{"formula": "monoclinic YSc2In3Se6", "sg": "C2/m", "xc": "r2SCAN+rVV10", "VBM-referenced center of mass of the occupied Se 4p partial DOS [eV]": -3.62}
{"formula": "trigonal Rb3Sb2Br9", "sg": "P-3m1", "xc": "r2SCAN+rVV10", "VBM-referenced center of mass of the occupied Br 4p partial DOS [eV]": -2.51}
{"formula": "monoclinic NaAgGaCl5", "sg": "C2/c", "xc": "r2SCAN+rVV10", "VBM-referenced center of mass of the occupied Cl 3p partial DOS [eV]": -2.31}
{"formula": "monoclinic Cs2MgPu2Se6", "sg": "C2/m", "xc": "r2SCAN+rVV10", "VBM-referenced center of mass of the occupied Se 4p partial DOS [eV]": -1.66}
{"formula": "orthorhombic SrCdGeS4", "sg": "Ama2", "xc": "r2SCAN+rVV10", "VBM-referenced center of mass of the occupied S 3p partial DOS [eV]": -1.94}
{"formula": "monoclinic KMgInCl4", "sg": "P21/m", "xc": "r2SCAN+rVV10", "VBM-referenced center of mass of the occupied Cl 3p partial DOS [eV]": -2.22}
{"formula": "chalcopyrite AgGaTe2", "xc": "r2SCAN+rVV10", "VBM-referenced center of mass of the occupied Te 5s partial DOS [eV]": -11.46, "Te 5p electron count per atom (filled states)": 4.4, "VBM-referenced center of mass of the occupied Te 5p partial DOS [eV]": -2.83}
{"formula": "Sr3Sn2As4", "sg": "C2/c", "xc": "r2SCAN+rVV10", "VBM-referenced center of mass of the occupied As 4p partial DOS [eV]": -1.79}
{"formula": "monoclinic CsPbVSe4", "sg": "P21/m", "xc": "r2SCAN+rVV10", "VBM-referenced center of mass of the occupied V 3d partial DOS [eV]": -1.99, "Se 4p electron count per atom (filled states)": 4.6, "VBM-referenced center of mass of the occupied Se 4p partial DOS [eV]": -1.72}
{"formula": "orthorhombic Rb2Na2ZrTe4", "sg": "C222", "xc": "r2SCAN+rVV10", "VBM-referenced center of mass of the occupied Te 5p partial DOS [eV]": -1.49}
{"formula": "Rb2MnTiS4", "sg": "Fddd", "xc": "r2SCAN+rVV10", "VBM-referenced center of mass of the occupied S 3p partial DOS [eV]": -2.51}
{"formula": "Tl3Y2AcTe6", "sg": "C2/m", "xc": "r2SCAN+rVV10", "VBM-referenced center of mass of the occupied Ac 5f partial DOS [eV]": -3.42, "Te 5s electron count per atom (filled states)": 1.7, "VBM-referenced center of mass of the occupied Te 5s partial DOS [eV]": -10.95, "Te 5p electron count per atom (filled states)": 4.5, "VBM-referenced center of mass of the occupied Te 5p partial DOS [eV]": -2.45}
{"formula": "K5US5", "sg": "C2/m", "xc": "r2SCAN+rVV10", "VBM-referenced center of mass of the occupied S 3p partial DOS [eV]": -1.38}
{"formula": "monoclinic K2PbCl8", "sg": "C2/m", "xc": "r2SCAN+rVV10", "VBM-referenced center of mass of the occupied Cl 3p partial DOS [eV]": -1.41}
{"formula": "orthorhombic SrLaAuTe3", "sg": "Pnma", "xc": "r2SCAN+rVV10", "VBM-referenced center of mass of the occupied Te 5s partial DOS [eV]": -10.81, "Te 5p electron count per atom (filled states)": 4.7, "VBM-referenced center of mass of the occupied Te 5p partial DOS [eV]": -2.21}
{"formula": "monoclinic K3Tl2GaBr6", "sg": "C2/m", "xc": "r2SCAN+rVV10", "VBM-referenced center of mass of the occupied Ga 4s partial DOS [eV]": -2.69, "Ga 4p electron count per atom (filled states)": 0.8, "Br 4p electron count per atom (filled states)": 5.6, "VBM-referenced center of mass of the occupied Br 4p partial DOS [eV]": -1.53}